CaCdAgIn (F$\bar{4}$3m) by optB86b-vdW => DOS within ~0.2 eV of E$_{F}$ 0.343 states/eV per atom, mean Fermi velocity ⟨v$_{F}$⟩ 8.866 10⁵ m/s
ScAgCuIn (F$\bar{4}$3m), +2% biaxial strain in the (001) plane by HSE06 => DOS within ~0.2 eV of E$_{F}$ 0.302 states/eV per atom, mean Fermi velocity ⟨v$_{F}$⟩ 7.226 10⁵ m/s, ΔE vs. the undeformed cell 3.232 meV atom⁻¹, average in-plane normal stress (+ tensile, − compressive) 1.452 GPa
Sc$_{3}$Mo (Immm) by GGA-PBEsol => DOS within ~0.2 eV of E$_{F}$ 1.135 states/eV per atom, mean Fermi velocity ⟨v$_{F}$⟩ 2.317 10⁵ m/s
Ti$_{4}$TaMo$_{3}$Al$_{2}$ (P4mm) by SCAN => DOS within ~0.2 eV of E$_{F}$ 0.762 states/eV per atom
MgYNi$_{2}$Ga$_{2}$ (P$\bar{3}$m1) by GGA-PBEsol => DOS within ~0.2 eV of E$_{F}$ 0.601 states/eV per atom, VRH shear modulus G 43.36 GPa, polycrystalline Young's modulus (Hill) 113.9 GPa, elastic stiffness constant C$_{11}$ 196.2 GPa, elastic stiffness constant C$_{12}$ 84.59 GPa, elastic stiffness constant C$_{13}$ 63.81 GPa
VPt (P4/mmm), -2% uniaxial strain along [001] by r2SCAN-L => DOS within ~0.2 eV of E$_{F}$ 0.773 states/eV per atom, mean Fermi velocity ⟨v$_{F}$⟩ 4.052 10⁵ m/s, ΔE vs. the undeformed cell 6.604 meV atom⁻¹, uniaxial normal stress (compression negative) -6.776 GPa
ScZrTi$_{2}$As$_{2}$ (I4mm), on the lattice of ScZrTi2Sb2 by GGA-PBEsol => DOS within ~0.2 eV of E$_{F}$ 0.843 states/eV per atom
hexagonal close-packed Ti by vdW-DF3-opt2 => DOS within ~0.2 eV of E$_{F}$ 1.129 states/eV per atom, mean Fermi velocity ⟨v$_{F}$⟩ 2.708 10⁵ m/s
Ba$_{2}$VSbO$_{6}$ (Fm$\bar{3}$m) by GGA-PBEsol => DOS within ~0.2 eV of E$_{F}$ 0.561 states/eV per atom, spin polarisation in the vicinity of the Fermi level 99.72 %, VRH shear modulus G 90.83 GPa, polycrystalline Young's modulus (Hill) 228.2 GPa, elastic stiffness constant C$_{11}$ 263.1 GPa, elastic stiffness constant C$_{12}$ 102.2 GPa
SrAg$_{2}$Ge$_{2}$ (I4/mmm), on the lattice of SrNi2Ge2 by r2SCAN+SOC => DOS within ~0.2 eV of E$_{F}$ 0.236 states/eV per atom
Pd$_{3}$Cu$_{5}$ (Cmmm), +2.4% uniaxial strain along [001], other dimensions held by GGA-PBEsol => DOS within ~0.2 eV of E$_{F}$ 0.466 states/eV per atom, ΔE vs. the undeformed cell 4.960 meV atom⁻¹, uniaxial normal stress (compression negative) 5.257 GPa
HfTiSe$_{2}$Te$_{2}$ (P3m1) by rVV10 => DOS within ~0.2 eV of E$_{F}$ 0.358 states/eV per atom, VRH shear modulus G 19.04 GPa, polycrystalline Young's modulus (Hill) 47.65 GPa, elastic stiffness constant C$_{11}$ 84.60 GPa, elastic stiffness constant C$_{12}$ 20.66 GPa, elastic stiffness constant C$_{13}$ 14.19 GPa
LaPt$_{4}$Zn (Cmmm) by LDA => DOS within ~0.2 eV of E$_{F}$ 0.410 states/eV per atom
Ni$_{2}$Ga$_{2}$Sn (P$\bar{3}$m1) by GGA-PBEsol => DOS within ~0.2 eV of E$_{F}$ 0.274 states/eV per atom, VRH shear modulus G 51.37 GPa, polycrystalline Young's modulus (Hill) 134.9 GPa, elastic stiffness constant C$_{11}$ 177.6 GPa, elastic stiffness constant C$_{12}$ 92.58 GPa, elastic stiffness constant C$_{13}$ 72.31 GPa
Cu (Fm$\bar{3}$m) by r²SCAN => DOS within ~0.2 eV of E$_{F}$ 0.285 states/eV per atom, mean Fermi velocity ⟨v$_{F}$⟩ 11.41 10⁵ m/s, unscreened plasma energy averaged over polarisation directions 9.262 eV, mean ρ$_{0}$ × λ over crystal directions 6.579 10⁻¹⁶ Ω m² [experiment: plasma energy = 9.3 eV (bulk)]
inverse Heusler Mn$_{2}$RuSn (F$\bar{4}$3m) by GGA-PBEsol (remark: doubtful: the cells may be in different spin or electronic states, so their differences needn't come from the stated change) => DOS within ~0.2 eV of E$_{F}$ 1.709 states/eV per atom, mean Fermi velocity ⟨v$_{F}$⟩ 1.359 10⁵ m/s, spin polarisation in the vicinity of the Fermi level -10.09 %
V$_{2}$MoRu (P4/mmm) by MS-B86bl => DOS within ~0.2 eV of E$_{F}$ 0.459 states/eV per atom, mean Fermi velocity ⟨v$_{F}$⟩ 4.681 10⁵ m/s
HfZrSe2Te2 (C2/m), -1.6% biaxial strain in the (100) plane by MS-PBEl => DOS within ~0.2 eV of E$_{F}$ 0.159 states/eV per atom
LiLuZn (P-62m) by AM05 => DOS within ~0.2 eV of E$_{F}$ 0.820 states/eV per atom
Al$_{2}$Ga$_{2}$P$_{2}$BiSb (Pmm2) by GGA-PBEsol => DOS within ~0.2 eV of E$_{F}$ 0.026 states/eV per atom, VRH shear modulus G 34.05 GPa, polycrystalline Young's modulus (Hill) 86.43 GPa, Poisson's ratio (Voigt–Reuss–Hill average) 0.269, longitudinal acoustic velocity (polycrystalline average) 4.694 km s⁻¹, transverse acoustic velocity v$_{T}$ in polycrystalline form 2.638 km s⁻¹
CaRhAl$_{4}$Si$_{2}$ (P4/mmm) by r²SCAN => DOS within ~0.2 eV of E$_{F}$ 0.174 states/eV per atom
CuGa$_{7}$ (Fm$\bar{3}$m) by GGA-PBEsol => DOS within ~0.2 eV of E$_{F}$ 0.322 states/eV per atom
GeSi3 (R-3), +0.5% uniaxial strain along [0001] by optB86b-vdW => DOS within ~0.2 eV of E$_{F}$ 0.098 states/eV per atom
HfZrTiTe$_{6}$ (P3m1) by r2SCAN+rVV10 => DOS within ~0.2 eV of E$_{F}$ 0.315 states/eV per atom